Computed values

Formula & Space group & Case & Theory & Remark & Result \\
\hline
AlAuCaMg & C2/m & - & PBEsol+D3(BJ) & doubtful: it includes the strain energy of another functional's geometry & ΔH$_{f}$ -0.52 eV atom⁻¹ \\
AlGa$_{2}$In$_{3}$N$_{6}$ & P2 & neutral V$_\text{N}$ center (next to 1 Al, 1 Ga and 2 In), simulation box of 24 atoms & DFT-r2SCAN & - & average outward displacement of the defect's nearest neighbors -0.002 Å; maximum host-atom displacement Δr$_{max}$ 0.242 Å \\
C2N2H5Cl & Cmc21 & sheet, 1 layer & r2SCAN+D3(BJ) & - & conduction-band effective mass 4.27 mₑ \\
Ruddlesden-Popper Sr2TiO4 & I4/mmm & (100) surface, 5.8 Å film & DFT-PBEsol & - & electron affinity 1.91 eV \\
SrSb2 & P21/m & (010) surface, 10.8 Å film & DFT-HSE06 & - & computed bandgap energy 0.00 eV \\
scheelite-type MoO$_{4}$Sr & I4$_{1}$/a & As$_\text{Mo}$ center, 1 in every 4 substituted & PBEsol+SOC & - & net μ$_{spin}$ per cell 1 μ_B; highest spin moment of any atom 0.169 μ_B; highest atom-resolved orbital moment m$_{L}$ in absolute value 0.000 μ_B \\
HfNbPtS$_{6}$ & P3m1 & neutral Li$_\text{i}$ center, simulation box of 36 atoms & r2SCAN+D3(BJ) & - & density of states N(E) averaged over approximately E$_{F}$ ± 0.4 eV 0.271 states/eV per atom \\
Hf$_{4}$N$_{2}$O$_{3}$ & C2/m & - & MACE-MPA-0 (machine-learned potential) & - & polycrystalline shear modulus in the Voigt-Reuss-Hill approximation 55.67 GPa; Young's modulus (Voigt–Reuss–Hill average) 143.9 GPa; highest phonon frequency at q = 0 for the cell used in the calculation 456.4 cm-1; mixing energy relative to Hf$_{4}$O$_{5}$ and Hf$_{4}$N$_{5}$ in the I4/m structure -64.13 meV/atom; Voigt-Reuss-Hill Poisson ratio ν$_{VRH}$ 0.293; longitudinal wave speed c$_{L}$ in a polycrystal 4.055 km/s \\
Cr2CoGaO6 & R3 & Cd substituting for Co, 1 in 4 & DFT-PBEsol & - & computed electronic gap between occupied and empty levels 0.000 eV \\
Mn$_{3}$TaTi$_{2}$ & P4/mmm & - & N12 & - & density of states N(E) averaged over approximately E$_{F}$ ± 0.2 eV 0.988 states/eV per atom \\
CuLa$_{2}$LiO$_{2}$S$_{2}$ & P$\bar{4}$m2 & Cd$_\text{Cu}$ center, 1 in every 4 substituted & DFT-r2SCAN & - & lattice parameter along the a axis 4.029 Å; lattice constant c 8.710 Å; mean dopant–neighbour distance over the 4 closest atoms 2.664 Å; per-atom volume change ΔV/V$_{0}$ 3.499 % \\
InPdPt & C2/m & neutral V$_\text{Pt}$ center (next to 6 In, 4 Pd and 2 Pt), simulation box of 36 atoms & HSE12 & - & density of states N(E) averaged over approximately E$_{F}$ ± 0.4 eV 0.250 states/eV per atom \\
BaHSI & P63mc & neutral O interstitial, 32-atom cell, from the pure elements & DFT-PBEsol & - & defect formation energy -1.18 eV \\
Nb$_{4}$Ru$_{5}$Zn(110) surface & P4/mmm & 8.9 Å thick film & DFT-r2SCAN & - & mean nearest-neighbor separation 2.580 Å; z$_{max}$ − z$_{min}$ of the slab's atomic positions 7.122 Å; shortest interatomic contact 2.458 Å \\
LaYO4 & Cm & - & DFT-PBEsol & - & v$_{t}$ (polycrystal) 3.135 km/s; θ$_{D}$ from elastic constants 435.8 K \\
MoSiTa(010) surface & Ima2 & 6.0 Å thick film & DFT-PBEsol & - & density of states N(E) averaged over approximately E$_{F}$ ± 0.2 eV 0.801 states/eV per atom \\
CdZnO2 & Pna21 & (100) surface, 8.8 Å film & DFT-PBEsol & - & ionization potential (IP) 5.64 eV \\
Co$_{6}$NbTa$_{6}$(10$\bar{1}$1) surface & R$\bar{3}$m & 4.2 Å thick film & DFT-HSE06 & - & magnetic moment per atom 0.41 Bohr magnetons per atom \\
In2PSb & P1 & Bi substituting for Sb (site 2 of 2), 1 in 9 & r2SCAN+SOC & doubtful: it includes the strain energy of another functional's geometry & substitution energy 0.47 eV \\
Nb$_{5}$V & C2/m & Hf$_\text{Nb}$ center (site 3 of 3), 1 in every 20 substituted & DFT-HSE06 & - & substitution energy 0.47 eV \\
Co$_{2}$NiSi$_{5}$V & P3m1 & - & SevenNet-0 (machine-learned potential) & - & cell volume per atom 13.1 Å³ per atom \\
AgO$_{2}$Rb & C2/c & P$_\text{O}$ center, 1 in every 16 substituted & DFT-PBEsol & - & substitution energy 2.61 eV \\
SrTcO3 & Imma & neutral Sr vacancy, 30-atom cell & vdW-DF-cx & - & density of states N(E) averaged over approximately E$_{F}$ ± 0.4 eV 0.615 states/eV per atom \\
AgBaLaS$_{3}$ & C2/m & neutral V$_\text{Ag}$ center, 36-atom cell, μ$_{i}$ = μ$_{i}$(pure element) & SevenNet-l3i5 (machine-learned potential) & - & defect formation energy 0.14 eV \\